{"compound": "gas-phase proton-transfer reaction GeH₄ + CH₃C(O)OH → GeH₃OC(CH₃)(O) + H₂", "method": "ωB97M-V//ωB97X-D3(BJ)", "remark": "this method missed its lab check on activation energies", "enthalpic barrier at 298 K from infinitely separated reactants along the singlet reaction path [kJ mol⁻¹]": 149.4}
{"compound": "Mg impurity at the coincidence interface of (110)-oriented Mo and (0001)-oriented Ti", "system": "lowest-energy site, 1 solute atom per 1.05 nm², 15:14 coincidence of surface unit cells, 0.4° in-plane rotation, Ti strained by 1.4% and -0.6%", "method": "r²SCAN", "remark": "an idealized interface, with no sites tried inside the Ti; the partner has distorted; a lower, rearranged form isn't counted", "shortest Mg-Mo distance from the solute [Å]": 2.78, "shortest Mg-Ti distance from the solute [Å]": 2.84, "V_Vor(Mg solute) [Å^3]": 17.1}